Simulation summary

Q: What does SevenNet-l3i5 (machine-learned potential) give for AgIn5 [I4/mcm] (at 1 GPa)?
A: The volume is 25.5 A^3/atom.

Task: estimate the rVV10 result for C6H6AlIO2 [P-1] (under 0.5 GPa).
Answer: volume 11.8 A^3/atom

Task: estimate the r2SCAN meta-GGA result for CsRb3S2 [P-4m2].
Answer: volume 40.8 A^3/atom

Task: estimate the r2SCAN-L result for Ba2TiTaO6 [Fm-3m] (under 1.5 GPa).
Answer: volume 13.2 A^3/atom

Q: What does MEAM (force field) give for MnCo [Pm-3m] (+4.5% uniaxial strain along [001])?
A: The volume is 11.4 A^3/atom.

Q: What does MACE-MPA-0 (machine-learned potential) give for Ti3Ni2Ga3 [P-62m]?
A: The volume is 14.6 A^3/atom.

Task: estimate the GFN1-xTB (tight binding) result for In2Ga3P5 [Imm2] ((100) in-plane biaxial strain of +1.6%).
Answer: volume 24.1 A^3/atom

Task: estimate the DFT (PBEsol) result for InHOSe [P21/m].
Answer: volume 16.8 A^3/atom

Q: What does PET-MAD-S 1.6 (machine-learned potential) give for ScHfN [P-6m2] (under 2.5 GPa)?
A: The volume is 15.0 A^3/atom.

Q: What does r2SCAN meta-GGA give for Ge5Se4Te [Immm]?
A: The volume is 23.0 A^3/atom.

Q: What does r2SCAN meta-GGA give for Fe2Te [C2/m] (remark: doubtful)?
A: The volume is 18.0 A^3/atom.

Q: What does r2SCAN meta-GGA give for Ga4NP2As [P3m1]?
A: The volume is 18.6 A^3/atom.

Task: estimate the PET-OMat-S+D3(BJ) (machine-learned potential) result for Sc2CI2 [P-3m1] (-1.5% biaxial strain in the (0001) plane).
Answer: volume 22.1 A^3/atom

Task: estimate the r2SCAN meta-GGA result for Ti2MnIn [P4/mmm] (under 4 GPa).
Answer: volume 15.5 A^3/atom

Q: What does SevenNet-l3i5 (machine-learned potential) give for Bi3RuTi2O9 [P-3m1]?
A: The volume is 12.5 A^3/atom.

Q: What does DFT-LDA give for TaRuCoGa [F-43m] (+2% biaxial strain in the (111) plane)?
A: The volume is 13.6 A^3/atom.